With DFT-r2SCAN, we obtain for Na4BaSrO4 (space group P-3m1, #164) a ΔEf of -1.95 eV atom⁻¹.

With r2SCAN with spin-orbit coupling, we obtain for Al31Bi2Sb15As16 (space group P1, #1) a r²SCAN spin-splitting energy ΔE at the VBM of 26 meV, a r2SCAN k-linear spin-splitting coefficient at the VBM of 0.30 eV Å, a relative weight of the Rashba component in the r2SCAN valence-band-edge spin texture of 45 %, a uniaxial share of the spin texture around the valence band maximum, calculated with r2SCAN of 87 % and an overall single-axis fraction of the VBM spin texture (r2SCAN) of 86 %.

With DFT-r2SCAN, we obtain for NaLa7Zr6N14 (space group R-3, #148) a shear modulus μ of 101 GPa and a Young's modulus E of 252 GPa.

With r2SCAN+rVV10, we obtain for BaC2S2O6F6 (space group C2/c) a calculated density of 3.12 g cm⁻³, a formation energy ΔEcp relative to the most competing phases of 118 meV/atom and a cohesive energy per atom of 4.61 eV atom⁻¹.

Calculations on Mg10Mn3O16 (space group C2/m, #12) with r2SCAN+U yield a highest magnetic moment on any atom of 2.60 μB, a magnetic polarization J of 0.00 T and an energy change from FM to the most stable non-FM ordering of -2 meV per magnetic atom.

With DFT-r2SCAN, we obtain for Mg2Co2SnGe (space group P4/nmm, #129) a highest magnetic moment on any atom of 1.01 μB, a magnetic polarization J of 0.00 T, an abs((N_↑ − N_↓)/(N_↑ + N_↓)) at EF of 0.00 % and an energy change from FM to the most stable non-FM ordering of -23 meV per magnetic atom.

With DFT-r2SCAN, we obtain for Nd2MgCu2 (space group P4/mbm, #127) a compression modulus of 59 GPa.

With a fit to the RPA's screening (on r2SCAN's bands), we obtain for Al2Si2Se7 (space group C2, #5) an inverse range of the dielectric screening of 1.19 Å⁻¹.